Task: estimate the HSE result for a neutral In vacancy in Ba2InGa3 [Fmmm] (24-atom cell, from the pure elements) (remark: doubtful: it includes the strain energy of another functional's geometry).
Answer: defect formation energy 1.6 eV